a learned potential run on Bi1 C2 Na1 O6 (space group R-3, No. 148) finished: height above the crystal of the lowest other structure that a search finds, as a learned potential, and not DFT, relaxes both = -11 meV per atom